Calculated properties

Ge5Si11 [P1, #1]; DFT (r2SCAN); Raman shift Δν̃ of the most intense peak: 497 cm^-1; % of total integrated Raman intensity in the dominant peak: 11; scattering efficiency of the strongest Raman-active phonon: 1100 ×10⁻⁹ per cm per sr; total Raman efficiency S_tot: 11000 ×10⁻⁹ per cm per sr; directionally averaged high-frequency permittivity: 12.61
WNa3O4F [Pnma, #62]; DFT (r2SCAN); Raman shift Δν̃ of the most intense peak: 956 cm^-1; % of total integrated Raman intensity in the dominant peak: 42; scattering efficiency of the strongest Raman-active phonon: 64 ×10⁻⁹ per cm per sr; total Raman efficiency S_tot: 150 ×10⁻⁹ per cm per sr; directionally averaged high-frequency permittivity: 2.36
HgMg3Se4 [P-43m, #215]; r2SCAN+rVV10 and r2SCAN; Raman shift Δν̃ of the most intense peak: 173 cm^-1; % of total integrated Raman intensity in the dominant peak: 73; scattering efficiency of the strongest Raman-active phonon: 700 ×10⁻⁹ per cm per sr; total Raman efficiency S_tot: 960 ×10⁻⁹ per cm per sr; directionally averaged high-frequency permittivity: 5.33
Ho3CuSiS7 [P63]; DFT (r2SCAN); Raman shift Δν̃ of the most intense peak: 402 cm^-1; % of total integrated Raman intensity in the dominant peak: 33; scattering efficiency of the strongest Raman-active phonon: 490 ×10⁻⁹ per cm per sr; total Raman efficiency S_tot: 1500 ×10⁻⁹ per cm per sr; directionally averaged high-frequency permittivity: 6.90
InAuZr [F-43m, #216]; DFT (r2SCAN); Raman shift Δν̃ of the most intense peak: 175 cm^-1; % of total integrated Raman intensity in the dominant peak: 71; scattering efficiency of the strongest Raman-active phonon: 6000 ×10⁻⁹ per cm per sr; total Raman efficiency S_tot: 8400 ×10⁻⁹ per cm per sr; directionally averaged high-frequency permittivity: 20.70
BiRb3O3 [P2_13, #198]; DFT (r2SCAN); Raman shift Δν̃ of the most intense peak: 519 cm^-1; % of total integrated Raman intensity in the dominant peak: 32; scattering efficiency of the strongest Raman-active phonon: 130 ×10⁻⁹ per cm per sr; total Raman efficiency S_tot: 400 ×10⁻⁹ per cm per sr; directionally averaged high-frequency permittivity: 3.07
sodium tetrahydroxoborate [P2_12_12_1, #19]; DFT (r2SCAN); Raman shift Δν̃ of the most intense peak: 3286 cm^-1; % of total integrated Raman intensity in the dominant peak: 31; scattering efficiency of the strongest Raman-active phonon: 75 ×10⁻⁹ per cm per sr; total Raman efficiency S_tot: 240 ×10⁻⁹ per cm per sr; directionally averaged high-frequency permittivity: 2.28
BiNbO4 [P-1]; DFT (r2SCAN); Raman shift Δν̃ of the most intense peak: 686 cm^-1; % of total integrated Raman intensity in the dominant peak: 15; scattering efficiency of the strongest Raman-active phonon: 940 ×10⁻⁹ per cm per sr; total Raman efficiency S_tot: 6400 ×10⁻⁹ per cm per sr; directionally averaged high-frequency permittivity: 5.74